DFT results

| crystal | space group | system | theory | remark | result |
|---|---|---|---|---|---|
| β-silicon nitride | P6_3/m, #176 | Hg substitutional on Si, charge -3, spin 1/2, about Cs symmetry, nucleus: Hg with 3 N at 2.21 to 2.42 Å, part of the defect and with the most spin | DD-PBE0 on HSE06 geometries | this charge is never the stable one | net spin on the atom (in its Voronoi cell) 0.457 electrons |
| alpha-quartz silica | P3_221, #154 | Mg–Mg complex (Mg_Si–Mg_Si), charge -1, spin 1/2, about C1 symmetry, nucleus: Si with 4 O at 1.56 to 1.64 Å, 3.88 Å from the atom with the most spin | DD-PBE0 on HSE06 geometries | - | net spin on the atom (in its Voronoi cell) 0.001 electrons |
| zirconium silicate | I4_1/amd, #141 | F–La complex (F_O–La_Zr), charge +1, spin 1/2, about C1 symmetry, nucleus: Si with 4 O at 1.61 to 1.66 Å, 2.87 Å from the atom with the most spin | DD-PBE0 on HSE06 geometries | the defect's images may have set the spin's place | net spin on the atom (in its Voronoi cell) -0.004 electrons |
| germanium | - | W at a substitutional site, at the measured lattice, charge -1, spin 1/2, about D2d symmetry, nucleus: Ge with 4 Ge at 2.45 Å, 6.17 Å from the atom with the most spin, mean of 4 alike | HSE06 | - | net spin on the atom (in its Voronoi cell) 0.004 electrons; net p spin on the atom (in its PAW sphere) 0.002 electrons |